We ran r2SCAN+rVV10 on TlBiHg$_{4}$S$_{4}$ (F-43m) and found that its magnetic moment is 0.00 μB per atom.